Li<sub>3</sub>BiO<sub>3</sub> in P-3 was studied in r2SCAN+D4, where its enthalpy of formation equals -1.75 eV atom⁻¹.
Within DFT-PBE, BaSrGe2 in Pmmn is found to have an enthalpy of formation of -0.62 eV atom⁻¹.
LaCdI in R-3m was studied in r2SCAN+rVV10, where its enthalpy of formation equals -0.96 eV atom⁻¹.
antiperovskite Ca<sub>3</sub>PN in Pnma was studied in r2SCAN+rVV10, where its enthalpy of formation equals -1.28 eV atom⁻¹.
BaPd2Ga2 in C2/c was studied in DFT-r2SCAN, where its enthalpy of formation equals -0.72 eV atom⁻¹.
distorted perovskite strontium hafnium sulfide was studied in r2SCAN+rVV10, where its enthalpy of formation equals -2.11 eV atom⁻¹.
tantalum iridium telluride in Pmn2<sub>1</sub> was studied in optB86b-vdW, where its enthalpy of formation equals -0.34 eV atom⁻¹.
SiO(SO<sub>4</sub>) in C2/c was studied in DFT-r2SCAN, where its enthalpy of formation equals -1.88 eV atom⁻¹.
bismuth cobaltite in Pnma was studied in r2SCAN+U, where its enthalpy of formation equals -1.21 eV atom⁻¹.
Within DFT-r2SCAN, Mn<sub>3</sub>GaAl<sub>5</sub>Ge in Cmcm is found to have an enthalpy of formation of -0.17 eV atom⁻¹.
2H-copper aluminum oxide in P6<sub>3</sub>/mmc was studied in DFT-HSE06, where its enthalpy of formation equals -2.19 eV atom⁻¹.
La<sub>2</sub>Pt<sub>2</sub>InGe<sub>3</sub> in Immm was studied in DFT-PBEsol, where its enthalpy of formation equals -0.95 eV atom⁻¹.